Calculated properties

compound & symmetry & system & method & remark & result \\
\hline
gas-phase DEA reaction HfOF$_{2}$ + e⁻ → HfF$_{2}$⁻ + O & - & - & r2SCAN-D4//ωB97X-D3(BJ) & not checked against measurements & thermochemical threshold energy at 0 K 6.25 eV \\
cobalt disilicide (CoSi$_{2}$) & - & open [11-2] step on the (111) surface, fluorite structure, unreconstructed, terrace ending in a whole Si-Co-Si layer, one layer high, from the vicinal (153) surface with terraces 5.6 Å wide, third lowest-energy edge termination in PBEsol at midway chemical potentials, whose least coordinated atom is Co with 4 neighbours, with 1 fewer Si atom per period than the crystal and its terraces would have, mean over the Si atoms with 7 neighbours within 2.76 Å & DFT-PBEsol & - & outward displacement from the bulk site (normal to the vicinal surface) -0.05 Å; mean change in its bond lengths from the bulk -1.0 % \\
reaction Ti(N(CH3)2)3(Cp)* → Ti(N(CH3)2)2(Cp)* + N(CH3)2* on Si-terminated C54-TiSi2(111) & - & - & rev-vdW-DF2 & this method puts whole depositions too far uphill & reaction energy (each species adsorbed separately) -1.01 eV \\
4H-carborundum & - & Ta at an interstitial site, 4H polytype, charge 0, spin 1/2, about C3v symmetry, nucleus: Si with 4 C at 1.87 to 1.89 Å, 3.68 Å from the atom with the most spin, mean of 3 alike & PBEsol on HSE06 geometries & the isotropic part lacks core polarization & isotropic ²⁹Si hyperfine coupling a -8.18 MHz; axial ²⁹Si hyperfine coupling b (A∥ = a + 2b) -0.92 MHz \\
elemental silicon (Si) & - & H at an interstitial site next to a substitutional C atom, most stable configuration of each charge state & DD-r2SCAN & - & transition level above valence band (0/-1) 1.06 eV; pressure coefficient of the transition level's height above the valence band (0/-1) -12 meV/GPa; pressure coefficient of the transition level's depth below the conduction band (0/-1) -5 meV/GPa \\
CH$_{3}$/ZrSi$_{2}$(021) adlayer (Si-terminated substrate, axes c < a < b) & - & A = 0.92 nm² & rev-vdW-DF2 & the surface itself rearranges; may be far too high, as forms that rebuild the surface were set aside & work function (9.8 per nm²) 3.39 eV; mean Bader charge per adsorbate (9.8 per nm²) -0.70 e; work function (10.9 per nm²) 3.37 eV; mean Bader charge per adsorbate (10.9 per nm²) -0.70 e \\
PF adsorbed on the Al/Co-terminated CoAl(110) surface & - & - & optB88-vdW//rev-vdW-DF2 & the same calculation in rev-vdW-DF2 missed its lab check & formation energy (against HF(g), PH3(g) and H2(g)) -1.94 eV \\
diamond-structure Ge (Fd-3m) in which In replaces 1.85% of the atoms (N_In = 8.1×10²⁰ cm⁻³) & - & regularly spaced neutral dopants, constrained to the pristine r2SCAN cell, no SO coupling, CBM assigned to the L point & DFT-r2SCAN & not checked against measurements & Fermi level below the valence band edge (undoped host with as many holes in jellium) 0.363 eV \\
β-Si3N4(0001) with 6.0 F and 6.0 NH per nm² & - & recoil ejection of NH from the surface, kick 50° from the outward normal at a random open azimuth to the group NH as a whole, which has 2 N-Si bonds to the surface and whose N lies 1.32 Å below the highest atom, 1.50 nm² cell at 0 K, one trajectory after a recoil of 11.63 eV & r2SCAN molecular dynamics & - & rise of the NH (at 106.51 fs) 3.54 Å \\
bare Ru(0001) surface & - & tricarbonyl(trimethylenemethane)ruthenium adsorbed on a full inhibitor layer of ethanol (bound by EtOH → C2H5O* + ½ H2; 5.7 per nm²), at a gas pressure of 10 Pa, in a 1.57 nm² simulation cell & transition-state theory on r2SCAN+rVV10 & not checked against measurements; it binds more strongly between the inhibitors; rates may be too high at low temperature; with estimated vibrations & log10 of the equilibrium fractional coverage by the intact molecule, ignoring reactions (250 °C) -9.9 \\
reaction Ir(EtCp)(cod)* → Ir(cyclo[C(CHCH3)CHCHCHCH])(cod)* + H* on Ir(111) precovered with 5.0 O per nm² & - & 1.61 nm² cell, cod: 1,5-cyclooctadiene & harmonic transition-state theory on r2SCAN+rVV10//rev-vdW-DF2 & the same calculation in rev-vdW-DF2 missed its lab check on clean surfaces' barriers; may be too fast, as any rise to the separated fragments isn't counted & log10 of the forward rate constant in s⁻¹ (200 °C) 5.6; log10 of the forward rate constant in s⁻¹ (300 °C) 6.9; log10 of the forward rate constant in s⁻¹ (400 °C) 7.8 \\
gaseous [BeI2]2 & - & - & PBE0-D3(BJ) & - & shortest Be-I distance (centre to ligand) 2.198 Å; longest Be-I distance (centre to ligand) 2.363 Å; intrinsic atomic orbital charge on the central Be 1.33 e; Bader charge on the central Be 1.60 e; distance between the two central atoms 2.902 Å \\
step MoH* + H* ⟶ H$_{2}$* + Mo* on the Mo(110) slab & - & - & rev-vdW-DF2 & this method missed its lab check; only an estimate, as no saddle converged & activation barrier from the separately adsorbed reactants 0.99 eV \\
oxygen vacancy (V_O) in amorphous indium zinc oxide with In:Zn = 1:1 & - & arithmetic mean over O sites with 4-fold coordination by In & DFT-r2SCAN & a learned potential made the glass; not checked against measurements & energy relative to the average O site (charge +2) -0.06 eV \\
Fe-doped polar orthorhombic HfO$_{2}$ (Pca2₁) with Fe on 12.5% of cation sites and charge-compensating vacancies on 3.12% of O sites & - & zero stress, single Hf$_{28}$Fe$_{4}$O$_{62}$ SQS, single domain, axis 1 ∥ long axis, axis 3 ∥ P (fluorite reference) & r2SCAN+rVV10 & not checked against measurements & piezoelectric constant d33 -1.6 pm/V; piezoelectric constant d31 -3.0 pm/V; piezoelectric constant d32 -1.9 pm/V; piezoelectric constant d15 -1.8 pm/V; piezoelectric constant d24 6.1 pm/V; piezoelectric constant d33,f of a clamped film (along c) -3.02 pm/V \\
Ce-doped polar orthorhombic (Pca2_1) ZrO$_{2}$ with Ce on 6.25% of cation sites, the dopants filling adjacent cation planes normal to the polar phase's c axis in turn & - & stress-free Zr$_{30}$Ce$_{2}$O$_{64}$ cell, monodomain, 1 = long axis, 3 = polarization direction with fluorite as the nonpolar reference & DFT-HSE06 & not checked against measurements & elastic constant C11 338 GPa; elastic constant C22 399 GPa; elastic constant C33 392 GPa; elastic constant C23 133 GPa; elastic constant C13 100 GPa; elastic constant C12 133 GPa \\
(Zn, Ti)-codoped w-AlN with Zn on 8.33% and Ti on 8.33% of cation sites & - & (0001) epitaxial film, 0% biaxial strain, alloy modeled by one Al$_{40}$Zn$_{4}$Ti$_{4}$N$_{48}$ SQS & DFT-PBEsol & the same calculation in r2SCAN+rVV10 missed its lab check & electromechanical coupling kt² 9.2 % \\
titanium(III) nitride (TiN) & No. 225 & random substitution of titanium by silicon, concentration 24% on the titanium sublattice, 12.0 per 100 sites overall & DFT-PBEsol & - & root-mean-square displacement of the atoms from their lattice sites 0.15 Å; largest principal strain against the perfect crystal at equal volume (in any cell, uncertain by up to 2 points) 0.4 % \\
gaseous MoCl5(NHMe) & - & name: pentachloro(methylamido)molybdenum & ωB97M-V//ωB97X-D3(BJ) & the ion is at best metastable & change in the cation's energy on relaxing from the neutral's geometry -1.06 eV \\
substitutional nitrogen impurity (N_O) in amorphous In-Ga-Zn-O of composition In:Ga:Zn = 3:2:1 & - & charge +1, as N bonded to an O, with O bonded to In at 2.26 Å, In at 2.38 Å, and N bonded to Ga at 1.93 Å, Ga at 1.98 Å, In at 2.26 Å & DFT-r2SCAN & a learned potential made the glass & O-N bond length 1.500 Å; highest harmonic wavenumber of the defect's atoms, with the host held 799 cm-1; Bader charge of that O -0.86 e; Bader charge of that N -0.90 e \\
8-formula-unit BaTiO$_{3}$ perovskite supercell with 6 Hf substituted for Ti & - & one special quasirandom structure relaxed to zero stress, space group P4mm, pseudocubic a ≤ b ≤ c & DFT-PBEsol & the same calculation in r2SCAN+rVV10 missed its lab check; the cell is polar, so this may be a frozen ferroelectric's response; its symmetry isn't settled & soft-mode frequency along a 82 cm-1; soft-mode frequency along b 82 cm-1; soft-mode frequency along c 110 cm-1; soft-mode share of the ionic permittivity along a 0.27; soft-mode share of the ionic permittivity along b 0.27; soft-mode share of the ionic permittivity along c 0.32 \\
aqueous dissociation ([Fe(C$_{2}$H$_{5}$NO$_{2}$)(OH)(H$_{2}$O)$_{4}$]^2+ = [Fe(C$_{2}$H$_{4}$NO$_{2}$)(OH)(H$_{2}$O)$_{3}$]^+ + H$_{2}$O + H^+) & - & ligand, in any protonation state: glycinate & PBE0-D3(BJ)/SMD//B3LYP-D4 with no outer waters and a literature proton hydration energy & the same calculation in ωB97M-V/SMD missed its lab check; the method's mean absolute error on like measurements is 4.1 log units & pKa at 25 °C 0.9 \\
Ni substituting for one Si atom at a depth of 0.5 Å in Si-terminated tetragonal MoSi$_{2}$(112) & - & - & RPBE on rescaled rev-vdW-DF2 geometries & the same calculation in rev-vdW-DF2 missed its lab check on pure metals; metastable, as a structure with a displaced host atom lies lower & substitution energy (Ni taken from ferromagnetic solid Ni, Si returned to solid Si) 0.16 eV; segregation energy (from the like site 4.4 Å deep, negative if this site is favored) -1.55 eV \\
pristine RuAl(110) & - & C atom (bonded to N and 2 C; C-N 1.35 Å, C-C 1.41 to 1.43 Å) of intact adsorbed benzotriazole, adsorbed at a surface density of 1.00 × 10¹⁴ per cm² & r2SCAN ΔSCF on r2SCAN+rVV10 geometries & not checked against measurements & core-level C 1s binding-energy shift (relative to C bonded to N and 2 C in gaseous benzotriazole, 1.36, 1.39 and 1.41 Å from its heavy neighbours, after adding the adsorbate-free surface's work function) -1.60 eV; initial-state part of the C 1s shift (relative to C bonded to N and 2 C in gaseous benzotriazole, 1.36, 1.39 and 1.41 Å from its heavy neighbours, after adding the adsorbate-free surface's work function) 1.33 eV; final-state (screening) part of the C 1s shift (relative to C bonded to N and 2 C in gaseous benzotriazole, 1.36, 1.39 and 1.41 Å from its heavy neighbours, after adding the adsorbate-free surface's work function) -2.93 eV \\
amorphous HfO$_{2}$ surface with OH at an areal density of 6.7 nm⁻² & - & C atom (bonded to 3 H and Al; C-Al 1.95 Å) of intact adsorbed AlMe2Cl, adsorbed at a surface density of 0.84 × 10¹⁴ per cm² & PBEsol ΔSCF on r2SCAN+rVV10 geometries & not checked against measurements; one small patch, and a learned potential made the glass & core-level C 1s binding-energy shift (relative to C bonded to 3 H and Al in gaseous AlMe2Cl) -2.46 eV \\
columbium (Nb) & No. 229 & suspended 0.49 nm diameter [111]-oriented nanowire, periodic cell of 3 atoms, current parallel to the wire, at 300 K & RPBE on rescaled r2SCAN geometries & not checked against measurements; functionals differ widely on its moments & ballistic conductance (Fermi level shifted by -0.2 eV) 3.68 G₀; ballistic conductance (Fermi level shifted by -0.1 eV) 3.16 G₀; ballistic conductance (Fermi level shifted by +0.1 eV) 4.71 G₀; ballistic conductance (Fermi level shifted by +0.2 eV) 3.27 G₀ \\
gas-phase dissociative electron attachment e⁻ + AlMe(O2CH) → AlMe + O2CH⁻ & - & - & PBE0-D3(BJ)//ωB97X-D3(BJ) & not checked against measurements & thermochemical threshold energy at 0 K 0.84 eV \\
the gas-phase dissociative electron attachment e⁻ + ZrCl(NMe2) → ZrCl⁻ + NMe2 & - & - & B2GP-PLYP-D3(BJ)//ωB97X-D3(BJ) & not checked against measurements; a ground state's spin is unsure; spin-contaminated & thermochemical threshold energy at 0 K 3.11 eV \\
gas-phase reaction BHI2 → BI + HI & - & - & r2SCAN-D4//PBE0-D3(BJ) & not checked against measurements & reaction enthalpy at 298 K 353.4 kJ/mol \\
bare W(110) surface & - & reaction CH3O3S* + H2 → MeSO3H + H* at a full inhibitor layer of methanesulfonic acid (bound by MeSO3H → CH3SO3* + ½ H2; 6.1 per nm²), at a gas pressure of 10 Pa, in a 1.48 nm² simulation cell & transition-state theory on optB88-vdW//r2SCAN+rVV10 & r2SCAN+rVV10 missed its lab check on layers' densities and losses; a higher saddle may lie on the way & Arrhenius activation energy of the reaction from the adsorbed state (250 °C) 1.15 eV; log10 of the rate constant of the reaction from the adsorbed state in s⁻¹ (250 °C) 0.0; log10 of the reverse rate constant in s⁻¹ (250 °C) 10.1; log10 of the reaction probability per collision (250 °C) -12.7 \\
gas-phase dissociation InMe(OSiMe3)⁺ → In(OSiMe3) + CH3⁺ & - & - & ωB97M-V//ωB97X-D3(BJ) & not checked against measurements & dissociation energy at 0 K 3.92 eV \\
clean (10-10) surface of InN & - & reaction Mg (adatom) + In (top layer) → Mg (top layer) + In (adatom) (incorporation of an adatom), surface supercell of 1.61 nm² & r2SCAN+rVV10 & not checked against measurements & incorporation energy (negative if favourable) -1.18 eV \\